Computed values

Compound  System  Method  Remark  E(2+/0) - E_VBM [eV]
borosilicate glass with four B for every 15 Si, containing one interstitial Mg atom  averaged over cells with only the lowest-energy site of each counted  r²SCAN  not checked against measurements; the glass is a bond-switching model  3.50